Simulation summary

* stannite Cu2HgSiTe4 in I-42m, Sb substituting for Hg, 1 in 4: AM05 calculated energy of the lowest unoccupied state relative to the highest occupied state 0.000 eV
* hexagonal Ga₂InN₃ in #186, neutral In vacancy, 36-atom cell: revPBE+D3 calculated energy of the lowest unoccupied state relative to the highest occupied state 0.000 eV
* orthorhombic AsGa₃N₂ in #36, neutral F interstitial, 36-atom cell: DFT-PBEsol calculated energy of the lowest unoccupied state relative to the highest occupied state 0.104 eV
* rock-salt PbSe in Fm-3m, neutral Pb vacancy, 32-atom cell: DFT (LDA) calculated energy of the lowest unoccupied state relative to the highest occupied state 0.000 eV